Computed values

LAK on r²SCAN geometries gives an O atom (bonded to 2 In and 1 Ga; 3.77 Å from the defect) at interstitial H (charge +1; as a hydroxyl; nearest metals Ga at 2.4 Å, Ga at 2.5 Å, In at 2.5 Å, Ga at 2.6 Å and In at 2.8 Å) in amorphous indium gallium oxide with an atomic In:Ga ratio of 1:2 (remark: such values missed their lab check; a learned potential made the glass) an oxygen-17 quadrupolar coupling C_Q of 3.98 MHz.
harmonic transition-state theory on rev-vdW-DF2 predicts that the reaction HI* → H* + I* on Ru(0001) precovered with 3.1 Me-amd per nm² (1.59 nm² cell, Me-amd: N,N'-dimethylacetamidinate) (remark: this method missed its lab check on clean surfaces' barriers; any barrier to entering the layer is left out; the saddle is mainly another motion than the bond's breaking) has a log10(reaction probability per collision from the gas) at 300 °C, site blocking by the layer ignored of -1.8.
r²SCAN+rVV10 gives the reaction HF(g) → F(surface) + 1/2 H2(g) on Ir(111)-O(2×2) at θ_O = 1/4 ML in fcc sites, after 15.7 nm⁻² of F adsorb (surface unit cell of 1.02 nm²) (remark: this method missed its lab check; a rebuilt layer, which a real surface needn't reach) a coverage-averaged reaction energy, 0 → this coverage of 0.60 eV.
LC-ωPBE-D3(BJ)/SMD//B3LYP-D4 gives the reaction of HF with the titanium silicate model compound TiF$_3$-OSi(OH)$_3$ to break the Ti–O bond under aqueous conditions (1 M etchant, 3 more waters treated explicitly, bond from the metal to the incoming group forms first) (remark: this method missed its lab check; the change with temperature is unreliable; the metal has fewer neighbors than in many solids, so may react far more easily than its film; the metal may hold too few waters; ωB97M-V's barriers on metals are below measured ones; forms with a further bridge, which can be much lower, were left out) a log₁₀(k$_{TST}$/s⁻¹) per bond (80 °C, [etchant] = 1 M) of 7.2.